Calculated properties

According to r²SCAN, ZrMo2O8 (C2/c) (at 600 K) has a median MFP of heat-carrying phonons of 1.5 nm, a median v_g (heat carriers) of 2.5 km/s and a median heat-carrier lifetime of 0.70 ps. At the r2SCAN+rVV10 level, orthorhombic tantalum nickel sulfide TaNiS5 (Cmcm) (temperature: 600 K) (remark: metallic, and in good metals electrons carry most of the heat; the lattice part leaves out scattering by electrons, so may be too high) shows a lattice thermal conductivity along the a axis within a single 100 nm grain of 8.3 W/mK, a κ_L ∥ b (within one 100 nm grain) of 0.67 W/mK and a phonon thermal conductivity in the c direction inside one 100 nm grain of 4.0 W/mK. According to r2SCAN + SOC, electrons in cubic Hg3S2F2 (I2_13) has an absolute Seebeck coefficient S(T = 600 K) at doping level N = 1e+18 cm⁻³ of -451 μV K⁻¹, an absolute Seebeck coefficient S(T = 600 K) at doping level N = 1e+19 cm⁻³ of -258 μV K⁻¹ and an absolute Seebeck coefficient S(T = 600 K) at doping level N = 1e+20 cm⁻³ of -96 μV K⁻¹. At the r²SCAN level, orthorhombic calcium indium oxide Ca2In2O5 (Ima2) shows a wavenumber of the most intense Raman band of 633 cm-1, an area percentage of the strongest Raman peak of 37, a scattering efficiency per unit path length and solid angle of the strongest Raman peak of 160 ×10⁻⁹ per cm per sr, a differential Raman cross section per unit volume summed over all lines of 440 ×10⁻⁹ per cm per sr and an average electronic dielectric constant of 3.91.